Computed values

In experiments on unstrained ZnTe (sphalerite, F-43m), the electronic permittivity is 7.28. GGA-PBE predicts that zinc telluride (under biaxial strain of +1.5% in the (001) plane) (remark: doubtful) has a mean clamped-ion dielectric constant of 9.352.
r²SCAN predicts that a sheet of Ga6TeSe2S3 (+1.6% uniaxial strain along a shortest lattice vector, other dimensions held) has an average nearest-neighbour interatomic distance of 2.425 Å, a distance between the outermost atomic planes of 4.819 Å, a smallest first-neighbour distance of selenium of 2.440 Å and a longest Se–X distance (X = first-shell neighbor) of 2.450 Å.